DFT results

face-centered cubic gold, vacancy-mediated Ta diffusion on the Au sublattice, path: the lowest for long-range travel / RPBE / migration barrier 1.69 eV